crystal & symmetry & case & theory & lowest optical phonon at the zone centre (negative if imaginary) [cm⁻¹] \\
\hline
tetragonal Ca$_{4}$PbTe$_{5}$ & I4/mmm & [100]–[001] shear strain: +1.8% & PET-OMAD-S (machine-learned potential) & 26.03 \\